tetragonal LiCuSc₂Se₄ (space group I4̄2m) by r2SCAN => lowest optical phonon at the zone centre (negative if imaginary) 60.25 cm⁻¹
monoclinic KCuH₂ (space group C2/m) by PBEsol => lowest optical phonon at the zone centre (negative if imaginary) 63.50 cm⁻¹, mean electronic relative permittivity 4.595, long-wavelength refractive index (mean over directions) 2.143